Computed values

## Ba2FeRuO6 (#225), u: 4.8, double counting: following, kelvin: 600
PBEsol+DMFT at 600 K with U = 4.8 eV results
minimum of the magnetic-ion character at the VBM and at the CBM (DMFT, 0 if gapless or if the gap is set by a wide band): 18 %

## CaCoF4 (#13), double counting: following, kelvin: 600
PBEsol+DMFT at 600 K results
minimum of the magnetic-ion character at the VBM and at the CBM (DMFT, 0 if gapless or if the gap is set by a wide band): 96 %
DMFT average long-lived local moment per Co atom: 2.9 Bohr magnetons